Calculated properties

[DFT (r2SCAN)] Cd-substituted wurtzite ZnO (25% cation-site substitution), (0001) film, +2% biaxial strain, one Zn36Cd12O48 SQS (remark: not checked against measurements): longitudinal sound speed along c at open circuit = 5.45 km/s
[DFT-PBEsol] Ga-substituted wurtzite Al0.83Sc0.17N (16.7% cation-site substitution), unstressed, disorder represented by a single Al32Sc8Ga8N48 quasirandom cell: longitudinal sound speed along c at open circuit = 8.99 km/s
[DFT (LDA)] wz-GaN:Zn,Ti with 12.5% Zn and 12.5% Ti as percentages of all cation sites, unstressed, disorder represented by a single Ga36Zn6Ti6N48 quasirandom cell (remark: not checked against measurements): longitudinal sound speed along c at open circuit = 7.61 km/s
[DFT-PBEsol] wurtzite AlN with Ga on 4.17% of the cation sites and La on 4.17% of the cation sites, stress-free, one quasi-random Al44Ga2La2N48 cell: longitudinal sound speed along c at open circuit = 9.95 km/s
[DFT-PBEsol] In-doped wurtzite ZnO with In on 4.17% of cation sites and charge-compensating vacancies on 2.08% of cation sites, unstressed, disorder represented by a single Zn45In2O48 quasirandom cell (remark: not checked against measurements; the gap is narrow, which makes responses unsure): longitudinal sound speed along c at open circuit = 5.80 km/s
[DFT (LDA)] wz-Al0.67Sc0.33N:Zn,Si with 2.08% Zn and 2.08% Si as percentages of all cation sites, unstressed, disorder represented by a single Al30Sc16SiZnN48 quasirandom cell: longitudinal sound speed along c at open circuit = 8.49 km/s
[r2SCAN+rVV10] wz-GaN:Mg,Ta with 8.33% Mg and 4.17% Ta as percentages of all cation sites, unstressed, disorder represented by a single Ga42Mg4Ta2N48 quasirandom cell (remark: not checked against measurements): longitudinal sound speed along c at open circuit = 7.73 km/s
[hybrid DFT (HSE06)] wz-AlN:Mg,Sn with 8.33% Mg and 8.33% Sn as percentages of all cation sites, unstressed, disorder represented by a single Al40Mg4Sn4N48 quasirandom cell: longitudinal sound speed along c at open circuit = 9.96 km/s
[DFT (LDA)] wurtzite-phase AlN in which phosphorus occupies 8.33% of the anion positions, fully relaxed Al48P4N44 supercell: longitudinal sound speed along c at open circuit = 10.76 km/s
[DFT (LDA)] Ge-doped wurtzite Zn0.67Mg0.33O with Ge on 2.08% of cation sites and charge-compensating vacancies on 2.08% of cation sites, unstressed, disorder represented by a single Zn30Mg16GeO48 quasirandom cell (remark: not checked against measurements): longitudinal sound speed along c at open circuit = 6.52 km/s
[hybrid DFT (HSE06)] Yb-substituted wurtzite AlN (4.17% cation-site substitution), unstressed, disorder represented by a single Al46Yb2N48 quasirandom cell: longitudinal sound speed along c at open circuit = 10.20 km/s
[DFT (LDA)] Be,O-codoped wurtzite AlN with 2.08% of the cation sites occupied by Be and 2.08% of the anion sites by O, unstressed, disorder represented by a single Al47BeN47O quasirandom cell: longitudinal sound speed along c at open circuit = 10.98 km/s